First-principles data

Calculations on TiVO<sub>4</sub> in C222<sub>1</sub>, No. 20 with HSE06 yield a high-frequency dielectric constant of 5.99, a refraction index of 2.45, a birefringence of 0.259, a below-gap reflectance of 0.176 and an electronic polarizability volume of 10.1 Å³ per formula unit. With HSE06, we obtain for K<sub>2</sub>SnO<sub>2</sub> in P2<sub>1</sub>2<sub>1</sub>2<sub>1</sub>, No. 19 a high-frequency dielectric constant of 3.41, a refraction index of 1.85, a birefringence of 0.044, a below-gap reflectance of 0.088 and an electronic polarizability volume of 11.6 Å³ per formula unit. Calculations on MgTiIrAl in F-43m with r2SCAN yield a high-frequency dielectric constant of 19.0, an ionic permittivity of 17.4, a refraction index of 4.35, a birefringence of 0.000, a below-gap reflectance of 0.392 and an electronic polarizability volume of 12.3 Å³ per formula unit. With r2SCAN, we obtain for ScSnTaO6 in P42nm a high-frequency dielectric constant of 4.53, an ionic permittivity of 17.7, a refraction index of 2.13, a birefringence of 0.123, a below-gap reflectance of 0.130 and an electronic polarizability volume of 13.9 Å³ per formula unit. With r2SCAN, we obtain for Ca2ZnGe2O7 in P-421m (remark: has imaginary modes) a high-frequency dielectric constant of 3.13, a refraction index of 1.77, a birefringence of 0.007, a below-gap reflectance of 0.077, an electronic polarizability volume of 16.2 Å³ per formula unit and a highest polar LO phonon frequency of 868 1/cm. Calculations on Ba3Dy2O5Cl2 in I4/mmm with HSE06 yield a high-frequency dielectric constant of 3.49, a refraction index of 1.87, a birefringence of 0.015, a below-gap reflectance of 0.092 and an electronic polarizability volume of 26.4 Å³ per formula unit. With r²SCAN and HSE06, we obtain for SrGeRuO<sub>5</sub> in C2/c, No. 15 a high-frequency dielectric constant of 5.52, an ionic permittivity of 9.04, a refraction index of 2.35, a birefringence of 0.858, a below-gap reflectance of 0.162 and an electronic polarizability volume of 14.7 Å³ per formula unit. Calculations on C<sub>12</sub>H<sub>24</sub>CaCl<sub>2</sub>N<sub>6</sub>O<sub>7</sub> in C2, No. 5 with r²SCAN and r²SCAN+rVV10 yield a high-frequency dielectric constant of 2.55, a refraction index of 1.60, a birefringence of 0.115, a below-gap reflectance of 0.053, an electronic polarizability volume of 40.1 Å³ per formula unit and a highest polar LO phonon frequency of 3691 1/cm. With HSE06, we obtain for CaIrO<sub>4</sub> in P2<sub>1</sub>, No. 4 a high-frequency dielectric constant of 9.69, a refraction index of 3.11, a birefringence of 0.995, a below-gap reflectance of 0.264 and an electronic polarizability volume of 13.0 Å³ per formula unit. Calculations on MgCdSe2 in Cm with r²SCAN and r²SCAN+rVV10 yield a high-frequency dielectric constant of 5.17, an ionic permittivity of 2.82, a refraction index of 2.27, a birefringence of 0.014, a below-gap reflectance of 0.151 and an electronic polarizability volume of 15.1 Å³ per formula unit. Calculations on Mg(NO<sub>3</sub>)<sub>2</sub> in Pa-3, No. 205 with HSE06 yield a high-frequency dielectric constant of 2.32, a refraction index of 1.52, a birefringence of 0.000, a below-gap reflectance of 0.043 and an electronic polarizability volume of 7.86 Å³ per formula unit. Calculations on Y5AgS8 in I-4 with r2SCAN yield a high-frequency dielectric constant of 7.58, an ionic permittivity of 16.5, a refraction index of 2.75, a birefringence of 0.017, a below-gap reflectance of 0.218 and an electronic polarizability volume of 47.7 Å³ per formula unit. With HSE06, we obtain for C<sub>4</sub>H<sub>4</sub>MnN<sub>8</sub>O<sub>2</sub> in P2<sub>1</sub>/c, No. 14 a high-frequency dielectric constant of 3.63, a refraction index of 1.91, a birefringence of 0.555, a below-gap reflectance of 0.097 and an electronic polarizability volume of 22.1 Å³ per formula unit. With HSE06, we obtain for CuScS<sub>2</sub> in P3m1, No. 156 a high-frequency dielectric constant of 7.63, a refraction index of 2.76, a birefringence of 0.048, a below-gap reflectance of 0.219 and an electronic polarizability volume of 11.9 Å³ per formula unit. With r²SCAN+U, we obtain for Ga<sub>2</sub>TiF<sub>8</sub> in C2/m, No. 12 a high-frequency dielectric constant of 2.96, an ionic permittivity of 10.0, a refraction index of 1.72, a birefringence of 0.200, a below-gap reflectance of 0.070 and an electronic polarizability volume of 13.8 Å³ per formula unit. Calculations on CoFeAlO4 in P4122 with r²SCAN+U and HSE06 yield a high-frequency dielectric constant of 4.21, an ionic permittivity of 7.59, a refraction index of 2.05, a birefringence of 0.006, a below-gap reflectance of 0.119 and an electronic polarizability volume of 8.75 Å³ per formula unit.